Task: estimate the r2SCAN+SOC result for Hf2CSn MAX phase.
Answer: near-Fermi-level density of states (DOS, window half-width ≈ 0.2 eV) 0.357 states/eV per atom

Task: estimate the LDA result for cubic Mn1 Pb1 Rh1 Ti1 (F-43m, #216).
Answer: near-Fermi-level density of states (DOS, window half-width ≈ 0.2 eV) 0.479 states/eV per atom and mean Fermi speed 1.521 10⁵ m/s